Simulation summary

Crystal; Case; Theory; Remark; Ideal coercive field from the steepest point of the switching energy profile, forward [MV/cm]; Intrinsic switching field from the maximum slope of the energy path, backward [MV/cm]
AlN (wurtzite), Ca content 16.7% and Si content 16.7% of cation sites; (0001)-oriented film at 0% epitaxial strain, biaxial, one Al₃₂Ca₈Si₈N₄₈ special quasirandom structure, uniform switching through the hexagonal layered (h-BN-type) phase; PBEsol; "the same calculation in r2SCAN+rVV10 missed its lab check; real films switch at far lower fields"; 37.7; 40.0
Hf₀.₅Zr₀.₅O₂ (polar orthorhombic Pca2₁) doped with Sr on 3.12% of the cation sublattice and charge-balanced by vacancies on 1.56% of O sites; (001) thin film, in-plane biaxial strain +2%, one Zr₁₆Hf₁₅SrO₆₃ quasirandom supercell, homogeneous ferroelectric switching along the Pbcm path in which O²⁻ penetrates the cation planes; PBEsol; "the same calculation in r2SCAN+rVV10 missed its lab check; real films switch at far lower fields"; 16.1; 16.1
GaN (wurtzite), Ca content 16.7% and Zr content 16.7% of cation sites; (0001)-oriented film at +2% epitaxial strain, biaxial, one Ga₃₂Ca₈Zr₈N₄₈ special quasirandom structure, uniform switching through the hexagonal layered (h-BN-type) phase; LDA; "the same calculation in r2SCAN+rVV10 missed its lab check; real films switch at far lower fields"; 20.3; 20.5
AlN (wurtzite), Ca content 8.33% and Ti content 8.33% of cation sites; (0001)-oriented film at +2% epitaxial strain, biaxial, one Al₄₀Ca₄Ti₄N₄₈ special quasirandom structure, uniform switching through the hexagonal layered (h-BN-type) phase; PBEsol; "the same calculation in r2SCAN+rVV10 missed its lab check; real films switch at far lower fields"; 20.2; 18.9
GaN (wurtzite), Be content 12.5% and Ge content 12.5% of cation sites; stress-free, one Ga₃₆Be₆Ge₆N₄₈ SQS, homogeneous ferroelectric reversal along the path through the layered-hexagonal nonpolar reference; r²SCAN+rVV10; "this method missed its lab check; real films switch at far lower fields"; 36.5; 37.0
cation-codoped polar orthorhombic Hf₀.₅Zr₀.₅O₂ containing Ca (3.12% of cation sites) and W (3.12% of cation sites); zero stress, one Hf₁₅Zr₁₅CaWO₆₄ SQS supercell, coherent switching, oxygen moving across the cation planes, Pbcm pathway; r2SCAN; "the same calculation in r2SCAN+rVV10 missed its lab check; real films switch at far lower fields"; 17.5; 18.2
hexagonal wurtzite Al₀.₆₇Sc₀.₃₃N with 4.17% anion-site As doping; stress-free, one Al₃₂Sc₁₆N₄₆As₂ SQS, homogeneous ferroelectric reversal along the path through the layered-hexagonal nonpolar reference; PBEsol; "the same calculation in r2SCAN+rVV10 missed its lab check; real films switch at far lower fields"; 25.2; 24.9
Hf₀.₇₅Zr₀.₂₅O₂ (polar orthorhombic Pca2₁) doped with Sr on 6.25% of the cation sublattice and charge-balanced by vacancies on 3.12% of O sites; stress-free, one Hf₂₃Zr₇Sr₂O₆₂ SQS, homogeneous ferroelectric reversal along the tetragonal-mediated path; r²SCAN+rVV10; "this method missed its lab check; the tetragonal structure is distorted; real films switch at far lower fields"; 14.6; 8.7
polar orthorhombic (Pca21) Hf0.5Zr0.5O2; (101) film at +2% biaxial strain, one quasi-random Hf16Zr16O64 cell, uniform polarization reversal through the tetragonal structure; LDA; "the same calculation in r2SCAN+rVV10 missed its lab check; the tetragonal structure is distorted; real films switch at far lower fields"; 10.9; 10.9
AlN (wurtzite), Mg content 16.7% and Si content 16.7% of cation sites; (0001)-oriented film at 0% epitaxial strain, biaxial, one Al₃₂Mg₈Si₈N₄₈ special quasirandom structure, uniform switching through the hexagonal layered (h-BN-type) phase; PBEsol; "the same calculation in r2SCAN+rVV10 missed its lab check; real films switch at far lower fields"; 35.8; 36.0
ZnO (wurtzite), Li content 4.17% and Al content 4.17% of cation sites; stress-free, one Zn₄₄Li₂Al₂O₄₈ SQS, homogeneous ferroelectric reversal along the path through the layered-hexagonal nonpolar reference; r²SCAN+rVV10; "this method missed its lab check; real films switch at far lower fields"; 17.6; 17.4
vacancy-compensated HfO₂:Y (space group Pca21, 12.5 at.% Y on a cation basis, 3.12% of O sites empty, dopants filling neighboring cation planes ⊥ c in turn); zero stress, Hf₂₈Y₄O₆₂ supercell, homogeneous switching with the polar and spacer layers exchanging roles; PBEsol; "the same calculation in r2SCAN+rVV10 missed its lab check; a more distorted form of the stress-free polar phase is lower; real films switch at far lower fields"; 9.1; 6.5
Hf₀.₅Zr₀.₅O₂ (polar orthorhombic Pca2₁) doped with Ba on 3.12% of the cation sublattice and charge-balanced by vacancies on 1.56% of O sites; Zr₁₆Hf₁₅BaO₆₃ SQS (one configuration), (001) film strained biaxially by -1%, collective polarization reversal with role reversal of polar and spacer layers; PBEsol; "the same calculation in r2SCAN+rVV10 missed its lab check; real films switch at far lower fields"; 12.5; 10.2
polar orthorhombic (Pca21) HfO2 with La on 6.25% of the cation sites and compensating vacancies on 1.56% of the O sites, with the dopants filling adjacent cation planes in turn, normal to the polar phase's b axis; stress-free, Hf30La2O63 cell, uniform polarization reversal with oxygen crossing the cation planes, through Pbcm; r²SCAN+rVV10; "this method missed its lab check; real films switch at far lower fields"; 19.0; 18.2
Sc-doped polar orthorhombic (Pca2_1) ZrO₂ with Sc on 6.25% of cation sites, compensating vacancies on 1.56% and uncompensated vacancies on 3.12% of the O sites; stress-free, one Zr₃₀Sc₂O₆₁ SQS, homogeneous ferroelectric reversal along the tetragonal-mediated path; LDA; "the same calculation in r2SCAN+rVV10 missed its lab check; probably an upper bound; real films switch at far lower fields"; 10.1; 8.5
polar orthorhombic (Pca21) HfO2 with Mg on 6.25% of the cation sites and compensating vacancies on 3.12% of the O sites; (111) film at +2% biaxial strain, one quasi-random Hf30Mg2O62 cell, uniform polarization reversal with oxygen crossing the cation planes, through Pbcm; LDA; "the same calculation in r2SCAN+rVV10 missed its lab check; real films switch at far lower fields"; 23.7; 17.7
polar o-ZrO₂ with 12.5% of the cations replaced by Ti; Zr₂₈Ti₄O₆₄ SQS (one configuration), (111) film strained biaxially by 0%, collective polarization reversal with role reversal of polar and spacer layers; LDA; "the same calculation in r2SCAN+rVV10 missed its lab check; real films switch at far lower fields"; 10.0; 9.1
polar orthorhombic (Pca21) ZrO2 with La on 6.25% of the cation sites and compensating vacancies on 1.56% of the O sites; (111) film at +2% biaxial strain, one quasi-random Zr30La2O63 cell, uniform polarization reversal with oxygen crossing the cation planes, through Pbcm; LDA; "the same calculation in r2SCAN+rVV10 missed its lab check; real films switch at far lower fields"; 17.4; 15.9
ZrO₂ (polar orthorhombic Pca2₁) doped with Sc on 12.5% of the cation sublattice and charge-balanced by vacancies on 3.12% of O sites; ε = 0% (biaxial), (001) film, Zr₂₈Sc₄O₆₂ SQS supercell, uniform P reversal along the tetragonal-mediated path; PBEsol; "the same calculation in r2SCAN+rVV10 missed its lab check; real films switch at far lower fields"; 4.6; 3.9
cation-codoped polar orthorhombic HfO₂ containing Mg (3.12% of cation sites) and Nb (6.25% of cation sites); stress-free, one Hf₂₉Nb₂MgO₆₄ SQS, homogeneous ferroelectric reversal along the tetragonal-mediated path; LDA; "the same calculation in r2SCAN+rVV10 missed its lab check; real films switch at far lower fields"; 16.3; 17.2
GaN (wurtzite), Mg content 16.7% and Si content 16.7% of cation sites; (0001)-oriented film at +2% epitaxial strain, biaxial, one Ga₃₂Mg₈Si₈N₄₈ special quasirandom structure, uniform switching through the hexagonal layered (h-BN-type) phase; PBEsol; "the same calculation in r2SCAN+rVV10 missed its lab check; real films switch at far lower fields"; 33.3; 33.5
vacancy-compensated ZrO₂:Al (space group Pca21, 12.5 at.% Al on a cation basis, 3.12% of O sites empty, dopants filling neighboring cation planes ⊥ c in turn); zero stress, Zr₂₈Al₄O₆₂ supercell, homogeneous switching via Pbcm with O atoms crossing the cation planes; LDA; "the same calculation in r2SCAN+rVV10 missed its lab check; the polar phase is strongly distorted; real films switch at far lower fields"; 13.5; 13.5
cation-codoped polar orthorhombic Hf₀.₅Zr₀.₅O₂ containing La (6.25% of cation sites) and W (3.12% of cation sites); zero external stress, one special quasi-random Zr₁₅Hf₁₄La₂WO₆₄ cell, domain-wall-free switching with interchange of the spacer and polar layers; PBEsol; "the same calculation in r2SCAN+rVV10 missed its lab check; real films switch at far lower fields"; 8.5; 9.0
Al₀.₇₅Sc₀.₂₅N (wurtzite), Mg content 2.08% and Hf content 2.08% of cation sites; stress-free, one Al₃₄Sc₁₂HfMgN₄₈ SQS, homogeneous ferroelectric reversal along the path through the layered-hexagonal nonpolar reference; r2SCAN; "the same calculation in r2SCAN+rVV10 missed its lab check; real films switch at far lower fields"; 17.3; 16.2
Al₀.₇₅Sc₀.₂₅N (wurtzite), Ca content 8.33% and Hf content 8.33% of cation sites; stress-free, one Al₂₈Sc₁₂Hf₄Ca₄N₄₈ SQS, homogeneous ferroelectric reversal along the path through the layered-hexagonal nonpolar reference; PBEsol; "the same calculation in r2SCAN+rVV10 missed its lab check; real films switch at far lower fields"; 7.9; 7.0
cation-codoped polar orthorhombic ZrO₂ containing Sr (6.25% of cation sites) and Ta (12.5% of cation sites); zero stress, one Zr₂₆Ta₄Sr₂O₆₄ SQS supercell, coherent switching, oxygen moving across the cation planes, Pbcm pathway; LDA; "the same calculation in r2SCAN+rVV10 missed its lab check; real films switch at far lower fields"; 13.6; 14.5
polar orthorhombic (Pca21) ZrO2 with Be on 3.12% of the cation sites and compensating vacancies on 1.56% of the O sites; (001) film at 0% biaxial strain, one quasi-random Zr31BeO63 cell, uniform polarization reversal with the polar and spacer layers swapping roles; PBEsol; "the same calculation in r2SCAN+rVV10 missed its lab check; real films switch at far lower fields"; 6.8; 8.0
AlN (wurtzite), Sr content 12.5% and Hf content 12.5% of cation sites; stress-free, one Al₃₆Sr₆Hf₆N₄₈ SQS, homogeneous ferroelectric reversal along the path through the layered-hexagonal nonpolar reference; r²SCAN+rVV10; "this method missed its lab check; real films switch at far lower fields"; 29.4; 26.6